First-principles data

Task: estimate the M06-2X result for beta-Ag3O4V.
Answer: calculated VBM–CBM gap 5.1 eV

Task: estimate the r²SCAN+rVV10 result for PtSe8TiZr2 in #10 (under 2 GPa pressure).
Answer: calculated VBM–CBM gap 0.0 eV